PBEsol predicts that the band of the skeletal bend at Al bonded to C and three O (the lower in wavenumber of 2 such; 2 modes per cell) at the reacting site before the step O-AlMe(OiPr)* + H2O → O-Al(OH)(OiPr)* + CH4 (earlier: AlMe2(OiPr) monomer binds at O-H and loses Me as CH4) on amorphous InGaZnO4 with 6.9 OH per nm² (1.2 nm² cell) (remark: such values missed their lab check in r2SCAN+rVV10; one small patch, and a learned potential made the glass) has an intensity-weighted ⟨ν̃_harm⟩ of 419 cm^-1.

r2SCAN+rVV10 predicts that the band of the N-H stretch of weakly hydrogen-bonded NH bonded to two Si (2 modes per cell) at the reacting site before the step N-H* + SiCl4 → N-SiCl3* + HCl on β-Si3N4(0001) with 6.0 NH2 and 6.0 NH per nm² (1.5 nm² cell) (remark: such values missed their lab check in r2SCAN+rVV10) has an intensity-weighted ⟨ν̃_harm⟩ of 3394 cm^-1 and a harmonic frequency with H replaced by D of 2479 cm^-1.

r2SCAN+rVV10 predicts that the band of the O-H stretch of OH bonded to Si (2 modes per cell) at the reacting site before the step O-SiMe3* + AlCl3 → O-AlCl2* + SiMe3Cl (earlier: SiMe3(NMe2) binds at O-H and loses NMe2 as HNMe2) on α-cristobalite SiO2(101) with 4.9 single silanols per nm² (1.6 nm² cell) (remark: such values missed their lab check in r2SCAN+rVV10) has an intensity-weighted ⟨ν̃_harm⟩ of 3782 cm^-1, a ν_anh (Morse estimate) of 3593 cm^-1 and a harmonic frequency with H replaced by D of 2754 cm^-1.

r2SCAN+rVV10 predicts that the band of the bend of SiH bonded to C and two Si (mixed with the C-Si stretch of SiH bonded to C and two Cl; skeletal bend at C bonded to four Si; the higher in wavenumber of 2 such; one mode per cell) at the reacting site after the step SiH2Cl2(g) → SiHCl2* + H* (at the two atoms of one dimer (bare Si and bare C)) on clean, 2×1-reconstructed (001) face of silicon (cell area 2.4 nm²) (remark: the product may have lower forms) has a harmonic frequency of 741 cm^-1.

PBEsol predicts that the band of the bend of OH bonded to two Al (the highest in wavenumber of 3 such; 5 modes per cell) at the reacting site before the step Ru(dmbd)(CO)3 → Ru(dmbd)(CO)2* + CO (dmbd = 2,3-dimethylbutadiene) on hydroxylated α-Al₂O₃(0001) surface with 15.3 bridging OH groups per nm² (cell area 1.4 nm²) (remark: such values missed their lab check in r2SCAN+rVV10) has an intensity-weighted ⟨ν̃_harm⟩ of 925 cm^-1.

r2SCAN gives an In dopant on a Ga site neighboring a Li dopant on a Ga site in GaN (charge -2, Cs symmetry, local vibrational mode: the 5th highest of 9, in a phonon gap) (remark: its lab check passed, but had no case like this) a harmonic vibrational frequency of 511 cm^-1.

r2SCAN predicts that a Ga dopant on a Si site neighboring an O interstitial in 4H-SiC (P6₃mc) (4H polytype, charge 0, Cs symmetry, local vibrational mode: the 2nd highest of 2, mostly of atoms other than the defect's O) has a harmonic vibrational frequency of 1020 cm^-1 and a harmonic frequency with ¹³C replacing one ¹²C atom 1.36 Å from the defect's O of 990 cm^-1.

r2SCAN+rVV10 predicts that the band of the in-plane vibration of H bonded to three Mo (the highest in wavenumber of 3 such; one mode per cell) at the reacting site after the step SiH3* → SiH2* + H* (earlier: SiH4 dissociates at its bond to H) on Mo(110) (clean) (cell area 1.1 nm²) (remark: such values missed their lab check in r2SCAN+rVV10; the product may have lower forms) has a harmonic frequency of 919 cm^-1 and a harmonic frequency with H replaced by D of 652 cm^-1.